Calculated properties

r2SCAN+rVV10 run on Ru(EtCp)2 adsorbed on fluorinated monoclinic ZrO2(-111), with 18.0 F per nm², not dissociated, surface concentration 0.75E14 cm-2 (remark: the surface is metastable, as it has a lower form) finished: shortest non-bonded adsorbate C to surface Zr distance = 3.60 Å, maximum change in C–C bond length upon adsorption = 0.012 Å